Computed values

At the r²SCAN level, ordered Sc2P0.5As0.5Bi in P2/m, no. 10 shows a formation energy of -1.23 eV per atom.
According to r²SCAN, V2Cr3 in I4/mmm, no. 139 ((110) plane strained biaxially by -1%) has a calculated band gap of 0.00 eV.
At the r2SCAN+SOC level, Ir3PtRh4 in R-3m, no. 166 shows a density of states within about 0.4 eV of the Fermi level of 1.234 states/eV per atom and an energy of mixing from IrRh and PtRh in the R-3m structure of 22.60 meV/atom.
At the r²SCAN level, In5N2AsSb2 in Cm, no. 8 shows a formation energy of -0.02 eV per atom.
According to r2SCAN+D3(BJ), tungstenite (tungsten disulfide) in P63/mmc, no. 194 (ε = +2.25% along [11-20], all other strain components zero) has an energy relative to the unstrained cell of 6.760 meV/atom and a uniaxial stress, positive in tension of 5.329 GPa.
At the r²SCAN level, B6P2AsSb3 in P3m1, no. 156 ((10-10) plane strained biaxially by -0.8%) (remark: without LO-TO splitting) shows a highest zone-center phonon of 767 cm⁻¹.
At the PET-OMat-S (machine-learned potential) level, ordered PbSe0.2Te0.8 in C2/m, no. 12 shows a shear modulus (Hill average) of 17.58 GPa, a Young's modulus (Hill average) of 45.42 GPa, a Poisson's ratio (Hill average) of 0.292, a longitudinal speed of sound in a polycrystal of 2.759 km/s, a transverse speed of sound in a polycrystal of 1.495 km/s and an elastic Debye temperature of 152.8 K.
According to PET-OMAD-S (machine-learned potential), sodium arsenide in P63/mmc, no. 194 (remark: without LO-TO splitting) has a highest zone-center phonon of 207 cm⁻¹.
According to GGA-PBEsol, Ni2In-type magnesium stannide has a resistivity times mean free path, ρλ (along c) of 10.23 10⁻¹⁶ Ω m².
According to optB88-vdW, MoFe2ScN in P4/mmm, no. 123 (remark: doubtful: it includes the strain energy of another functional's geometry) has a formation energy of -0.29 eV per atom.
According to r²SCAN, ordered Hg0.25Cd0.75Se0.25Te0.75 in P3m1, no. 156 has a volume of 33.7 Å³ per atom.
According to PET-OMat-S (machine-learned potential), Y3CoZn2 in P4/mmm, no. 123 has a bulk modulus of 64 GPa.
At the HSE level, epsilon-tricobalt nitride (uniaxially strained by +0.75% along [0001]) shows a magnetic moment of 1.51 μB per atom.
At the HSE level, KClF2 in R-3m, no. 166 (remark: doubtful: the cell's symmetry or starting geometry may have kept it from a lower structure) shows a volume of 23.4 Å³ per atom.
According to HSE, NaLi2Ta3O6 in Cm, no. 8 has a volume of 10.1 Å³ per atom.
At the DD-RSH-CAM level, potassium tetrafluorogallate in P4/mmm, no. 123 shows a calculated band gap of 12.04 eV.
According to HSE, ordered Cs0.5K0.5MgSb in P4mm, no. 99 has a calculated band gap of 1.63 eV.
According to PET-OMat-S (machine-learned potential), Zr2Pd2AlSb in I-42d, no. 122 has a lowest optical phonon at the zone centre (negative if imaginary) of 106.5 cm⁻¹.
At the DD-RSH-CAM level, In2AlBN4 in I-4, no. 82 (uniaxially strained by +2% along [110]) shows a calculated band gap of 2.58 eV.
According to rev-vdW-DF2, Ti2Pt2GeC in R3m, no. 160 has a formation energy of -0.15 eV per atom.
At the SevenNet-l3i5 (machine-learned potential) level, Ir5Rh3 in P4/mmm, no. 123 (remark: without LO-TO splitting) shows a highest zone-center phonon of 191 cm⁻¹.
At the BLYP+D3(BJ) level, SrCaNCl in R3m, no. 160 shows a volume of 20.4 Å³ per atom.
According to MACE-MPA-0 (machine-learned potential), ZnSbP in I212121, no. 24 has a volume of 23.6 Å³ per atom.
According to HSE03, SrMgAgSn2 in I-4m2, no. 119 (uniaxially strained by -1.5% along [001]) has a lowest optical phonon at the zone centre (negative if imaginary) of 38.92 cm⁻¹.
At the GGA-PBEsol level, CuTl2PSe2 in I-4m2 (remark: without LO-TO splitting) shows a highest zone-center phonon of 271 cm⁻¹.
At the HSE level, CaZnGa2Al in I-4m2, no. 119 ((001) plane strained biaxially by +1.5%) (remark: without LO-TO splitting) shows a highest zone-center phonon of 266 cm⁻¹.
At the HSE level, Sn2S5 in C2/m, no. 12 shows a mean distance from the S site to its first shell of neighbours of 2.584 Å.
At the r²SCAN level, Li4CuNBrCl in Imm2, no. 44 ((010) plane strained biaxially by +1%) shows a static dielectric constant of 9.0.
According to GGA-PBEsol, Ca3TaN3 in Cmcm, no. 63 (remark: doubtful) has a static dielectric constant of 20.4.
At the GGA-PBEsol level, CsRbY2Se4 in P-6m2 shows an elastic constant C13 of 22.75 GPa, an elastic constant C33 of 72.75 GPa, an elastic constant C44 of 23.75 GPa, a Poisson's ratio (Hill average) of 0.250, a longitudinal speed of sound in a polycrystal of 3.785 km/s and a transverse speed of sound in a polycrystal of 2.185 km/s.
According to r²SCAN, Nb3W2Al in P4/mmm, no. 123 (constrained to the V3W2Al lattice) has a density of states within about 0.2 eV of the Fermi level of 0.526 states/eV per atom, a Drude plasma energy (mean over directions) of 4.827 eV, a Drude plasma energy (in the basal plane) of 4.784 eV, a Drude plasma energy (along c) of 4.914 eV, a resistivity times mean free path, ρλ (mean over directions) of 11.14 10⁻¹⁶ Ω m² and a resistivity times mean free path, ρλ (in the basal plane) of 11.56 10⁻¹⁶ Ω m².
According to PET-OMat-S (machine-learned potential), ordered KBaAs0.5P0.5 in P-4m2, no. 115 has a shear modulus (Hill average) of 9.58 GPa, a Young's modulus (Hill average) of 25.27 GPa, an elastic constant C11 of 36.31 GPa, an elastic constant C12 of 21.12 GPa, an elastic constant C13 of 12.90 GPa and an elastic constant C33 of 43.58 GPa.